DFT-PBE gives a (110) slab of tetragonal HfPtBi in I4mm (9.7 Å film) a work function of 3.96 eV.
PBE+D3(BJ) gives monoclinic CrMoO6 in Pm a volume of 14.8 Å³/atom.
WC predicts that an ultrathin sheet of As2Se3 (arsenic triselenide) has a calculated band gap of 1.74 eV.
rSCAN predicts that a substitutional arsenic impurity at the selenium site (As_Se) in a sheet of VSe2 (vanadium diselenide) (12.5% As) (remark: doubtful) has a work function of 5.40 eV.
DFT-PBEsol predicts that a neutral silicon monovacancy (V_Si) (site 1 of 3) in triclinic Sn2Ge3Si3 in P1 (32-atom cell, from the pure elements) (remark: doubtful: it includes the strain energy of another functional's geometry) has a formation energy of 1.32 eV.
PBE+D3(BJ) predicts that the (10-10) surface of MgZn5O6 in P31m (9.9 Å film) has an electron affinity of 4.79 eV.
MS2 gives Hf substituting for Sc (site 1 of 2) in Sc2TaNbO8 in P2 (1 in 4) a net spin moment of the cell of 1 μB and a largest spin moment on one atom of 0.344 μB.
PET-OMat-S (machine-learned potential) gives rhombohedral Zn2AlCr3S8 in R-3m a formation energy of -0.84 eV/atom.